- GaAlSb2 (P-4m2, no. 115), substitutional Zn on the Ga site (ZnGa), an ordered alloy: hybrid DFT (HSE06) distance from the Zn atom to its nearest neighbour, Sb (charge -1) 2.63 Å, displacement of the Zn atom from the lattice site (charge -1) 0.01 Å